Simulation summary

compound	symmetry	case	theory	remark	result
V3Ga2C	P4132	-	r²SCAN	-	net magnetization 0.0 Bohr magnetons per atom
Bi2AsS2	P-1	-	r2SCAN+D4	-	volume per atom 28 Å3/atom
(0 1 1) YMgCo2Ni2 surface	Imm2	-	r²SCAN	-	surface formation energy 1.7 J/m^2
Mg7In5	P4/mmm	-	r²SCAN	-	computed energy band gap 0.0 eV
Sc3AgN	I4/mcm	(103) surface	r²SCAN	-	E_vac − EF 3.0 eV
(0 0 1) Ti6AlC4 surface	Cmcm	-	r²SCAN	-	DFT-r2SCAN adsorption energy of atomic fluorine -3.417 eV
(1 1 0) Sc3Ir5Si2 surface	P4/mbm	-	r2SCAN+rVV10	-	surface formation energy 2.3 J/m^2
(10-11) Ta4Ni3 surface	P6/mmm	without spin polarization	r²SCAN	-	surface formation energy 2.7 J/m^2
Dy2PbN	P63/mmc	-	HSE	4f levels left out	computed energy band gap 0.0 eV
AgMg2InS4	Pmn21	-	r²SCAN	-	volume per atom 24 Å3/atom
W2Al	P42/mnm	-	r²SCAN	-	G 132 GPa; elastic modulus 337 GPa
Ba3O	Cmme	-	LDA	-	formation enthalpy -1.3 eV per atom
Zr6ON2	P42/mnm	-	r²SCAN	-	volume per atom 16 Å3/atom
PbAu3O6	C2/m	-	r²SCAN	the magnetic order is undecided	largest site-resolved magnetic moment 0.10 Bohr magnetons; Js 0.06 T; FM stabilisation energy against the most favourable competing order 2 meV per magnetic atom
(1 0 1) Zr2Cr4Si5 surface	Ibam	-	r²SCAN	-	surface formation energy 1.8 J/m^2
Pr3UO7	Cmcm	-	HSE	-	volume per atom 16 Å3/atom